Calculations on cubic intermetallic MgPtCd4 (#216) with r2SCAN yield a theoretical density of 9.44 g cm⁻³, a decomposition energy ΔE_d (compound minus competing phases) of 292 meV atom⁻¹, a cohesive energy (E_coh) of 1.96 eV atom⁻¹ and a N(E_F) of 0.19 per eV per atom.